DFT results

[HISS] intermetallic ScAuAl in P-62c, hexagonal: mean atomic volume = 18.4 Å^3/atom
[GGA-PBEsol] Sc4CNO2(100) surface in I4/mmm, tetragonal, 11.2 Å film (remark: doubtful): work function = 2.51 eV